DFT results

PBEsol ΔSCF on r²SCAN+rVV10 geometries run on bare Cu(111), surface Cu atom (bonded to H and 9 Cu; level with the adsorbate-free surface's top heavy atom; one of 3 alike) beside the adsorbed product of the step NH3 → NH2* + H* (NH3 dissociates at a bond to H), coverage 1.14 per nm² (remark: the product may have lower forms) finished: Cu 2p3/2 core-level binding energy (CLBE, Fermi-level reference, aligned to one measured peak) = 932.72 eV, Cu 2p3/2 CLS relative to the substrate component = -0.10 eV